Simulation summary

compound	symmetry	case	theory	bulk modulus K [GPa]	measured
NbMn4Si2	P42/mnm, tetragonal	-	r²SCAN	131	-
Ca5Nb3O12	P21/c, monoclinic	-	r²SCAN	151	-
C-type GaP3O9	-	-	r²SCAN	66	-
Rb2ThIrO6	P63mc	-	r²SCAN	78	-
Bi2FeO6	P-3, trigonal	-	r2SCAN+U	144	-
wurtzite MnSe	-	-	r²SCAN	52	-
Al2O3	Amm2, orthorhombic	-	r²SCAN	159	Al2O3 (phase not stated): bulk modulus 253 GPa
V9Mn12InGa2	I4/mmm, tetragonal	-	r²SCAN	97	-
NbCrSn4	F222, orthorhombic	-	PBEsol	92	-
Cu3O4	P21/c	-	r2SCAN+U	106	-
Be15SiB2C6	Pmmn, orthorhombic	-	r²SCAN	194	-
Y3MnC4	Immm, orthorhombic	-	r²SCAN	114	-
rhombohedral graphite (C)	-	no spin	r2SCAN+rVV10	164	C (diamond, Fd-3m): bulk modulus 445 GPa (single crystal)
CoPN2	Fdd2, orthorhombic	-	r²SCAN	223	-
Y2Ti3Mo5O24	P1, triclinic	-	r2SCAN+rVV10	62	-
NiVCl6	R3, rhombohedral	-	r2SCAN+U	14	-
K2ZnSi	Cmcm, orthorhombic	-	r²SCAN	19	-
Mn2CoAl3	C2/m	-	r²SCAN	120	-
La9Co2Bi9	I4/mmm, tetragonal	-	r²SCAN	54	-
Li2FeF4	P21/c, monoclinic	-	r2SCAN+U	87	-
Ni9Sn	P4/mmm, tetragonal	-	r²SCAN	197	-
LiFe3Hf2V2O12	R3, rhombohedral	-	r2SCAN+U	178	-
Ba2ThGeO6	Fm-3m	-	r²SCAN	153	-
Sc3Co3RuPd2In3	Imm2, orthorhombic	-	r²SCAN	124	-
K3Ta2TcO8F	Cmmm	-	r²SCAN	171	-
ScZrMn2Si2	P21/c, monoclinic	-	r²SCAN	111	-
MnIr3	P63/mmc, hexagonal	-	r²SCAN	281	-
Y2Cu3O6	P6/mmm	-	r2SCAN+U	74	-
CaCeEuYBi2Au2O12	P1	-	r²SCAN	103	-
CaSiF6	Fm-3m, cubic	-	r2SCAN+rVV10	73	-
RbSrI3	Cmcm	-	r²SCAN	14	-
LuCoIn2	Cmcm, orthorhombic	-	r²SCAN	82	-